compound; case; method; shortest nonbonded distance from adsorbate H to surface H [Å]
SiMe4 adsorbed on Si(111), with one CH3 on each top Si atom; molecularly adsorbed at 0.87 per nm²; r²SCAN+rVV10; 2.32